Calculated properties

Q: What does SevenNet-l3i5 (machine-learned potential) give for ordered InP₀.₈As₀.₂ (#160)?
A: The elastic constant C44 is 29.55 GPa.

Q: What does PET-MAD-S 1.6 (machine-learned potential) give for WMoN2 (P3m1)?
A: The elastic constant C44 is 41.78 GPa.

Q: What does PET-OMAD-S (machine-learned potential) give for ZrTaAlC (#164)?
A: The elastic constant C44 is 108.9 GPa and the Poisson's ratio (Hill average) is 0.233.

Task: estimate the MACE-MPA-0 (machine-learned potential) result for PdNiGeSi (#25).
Answer: elastic constant C44 53.46 GPa and Poisson's ratio (Hill average) 0.353

Task: estimate the EAM (force field) result for FeCo₄ (#139).
Answer: elastic constant C44 99.90 GPa, Poisson's ratio (Hill average) 0.354, longitudinal speed of sound in a polycrystal 5.205 km/s, transverse speed of sound in a polycrystal 2.473 km/s and elastic Debye temperature 369.7 K

Task: estimate the GFN1-xTB (tight binding) result for AlIn₂Ga₂P₅ (#119).
Answer: elastic constant C44 42.14 GPa, highest zone-centre vibration of the computed cell 388.2 cm⁻¹ and energy of mixing from In3Ga2P5 and Al3Ga2P5 in the I-4m2 structure -33.83 meV/atom

Task: estimate the GFN1-xTB (tight binding) result for Al₅InP₅As (#146).
Answer: elastic constant C44 25.67 GPa, highest zone-centre vibration of the computed cell 398.3 cm⁻¹, energy of mixing from In6P5As and Al6P5As in the R3 structure -108.0 meV/atom, Poisson's ratio (Hill average) 0.295, Vickers hardness (empirical estimate) 4.844 GPa and longitudinal speed of sound in a polycrystal 6.082 km/s

Q: What does SevenNet-0 (machine-learned potential) give for Ni₂AuInBi (#156)?
A: The elastic constant C44 is 16.77 GPa, the Poisson's ratio (Hill average) is 0.413, the longitudinal speed of sound in a polycrystal is 3.243 km/s, the transverse speed of sound in a polycrystal is 1.247 km/s and the elastic Debye temperature is 158.2 K.

Q: What does SevenNet-0 (machine-learned potential) give for MgZnSe2 (R3m)?
A: The elastic constant C44 is 16.85 GPa.

Task: estimate the PET-OMat-S+D3(BJ) (machine-learned potential) result for ordered In₀.₈Al₀.₂As (#119).
Answer: elastic constant C44 36.85 GPa, Poisson's ratio (Hill average) 0.292, Vickers hardness (empirical estimate) 4.131 GPa, longitudinal speed of sound in a polycrystal 4.219 km/s, transverse speed of sound in a polycrystal 2.285 km/s and elastic Debye temperature 252.2 K

Q: What does PET-OMat-S (machine-learned potential) give for Na₂CuTiS₄ (#187)?
A: The elastic constant C44 is 13.55 GPa and the Poisson's ratio (Hill average) is 0.347.

Q: What does PET-OMAD-S (machine-learned potential) give for K₂Ba₃SrCa₂ (#160)?
A: The elastic constant C44 is 2.15 GPa, the highest zone-centre vibration of the computed cell is 110.0 cm⁻¹ and the energy of mixing from K2Ba3Sr3 and K2Ba3Ca3 in the R3m structure is -7.623 meV/atom.